First-principles data

Formula	Space group	System	Theory	Calculated band gap [eV]
Bi2SeO6	Ccce	-	HSE12s	3.58
Cd4SSe2Te	P2/m	-	mBEEF	0.00
hexagonal MgZr₈	P6/mmm	-	DFT-r2SCAN	0.00
trigonal W₃Se₄Te₂	P3m1	at a pressure of 3 GPa	HSE06+D3(BJ)	1.21